{"compound": "BaTiF6", "space_group": "R-3m", "method": "r2SCAN", "density [g/cm3]": 4.342, "mean nearest-neighbour (NN) spacing [Å]": 1.985, "unit cell dimension a [Å]": 7.407, "lattice constant c [Å]": 7.223, "Ti-site bond length averaged over the 6 nearest neighbours [Å]": 1.871, "experiment": "a = 7.368, c = 7.252 Å (BaSiF6 type)"}
{"compound": "Ti5Cu intermetallic", "space_group": "Cmmm", "method": "r2SCAN", "density [g/cm3]": 5.184, "mean nearest-neighbour (NN) spacing [Å]": 2.810, "unit cell dimension a [Å]": 4.024, "cell parameter along the b axis [Å]": 11.96, "lattice constant c [Å]": 4.030, "d_avg (Ti site to first-shell neighbours) [Å]": 2.955}